Simulation summary

film of PdCu on 6H-SiC (0001) by r2SCAN → interface energy per unit area 1.07 J/m2
cobalt (0001) on top of zinc fluoride (100) by r²SCAN+rVV10 (remark: the interface didn't stay intact) → interfacial separation 1.53 angstrom
ErMg (100) on top of hafnium disulfide (0001) by r²SCAN+rVV10 → minimum distance across the interface d_min 2.61 angstrom, interface dipole Δ -2.13 eV
Ag(111) on Al-ended Ti2AlN(0001) (211 MAX structure) by r²SCAN+rVV10 → work of separation W_sep 2.40 J/m2, interfacial work of adhesion (bounded above by 2γ of the metal) 2.40 J/m2, equilibrium wetting angle θ_eq 20 degrees, interfacial separation 2.24 angstrom
film of TiPdGe on silicon (001) by r²SCAN with HSE06 band edges (remark: this method failed its lab check) → n-SBH 0.26 eV, p-SBH 0.86 eV
a-Zn0.9Y0.1O1.05/4H-SiC insulator-semiconductor interface by dielectric-dependent PBE0 (remark: a learned potential made the glass) → computed dielectric film band gap (E_g) 3.213 eV
magnesium (0001) on top of Mg-terminated potassium magnesium fluoride (001) by r²SCAN+rVV10 (remark: this method failed a lab check: a work of adhesion's change between two substrates) → work of separation W_sep 0.36 J/m2, interfacial work of adhesion (bounded above by 2γ of the metal) 0.36 J/m2, equilibrium wetting angle θ_eq 117 degrees
film of VPt2 on indium phosphide (001) by r2SCAN → interface energy per unit area 0.69 J/m2